crystal & symmetry & case & theory & result \\
\hline
ζ-Nb4C3 & - & carbon-site silicon (Si_{C}) (site 2 of 2), substituted fraction x = 1/12 & DFT-PBEsol & unit-cell edge length a 3.157 Å; c-axis lattice parameter 30.77 Å; average nearest-neighbor distance at the 6-coordinate dopant site 2.402 Å; volumetric strain based on volume per atom 3.321 % \\
Al2O3 & R3m & Ga substituting for Al (5-fold site), 1 in 14 & DFT-r2SCAN & unit-cell edge length a 3.015 Å; c-axis lattice parameter 17.38 Å; average nearest-neighbor distance at the 5-coordinate dopant site 1.882 Å; volumetric strain based on volume per atom 1.181 % \\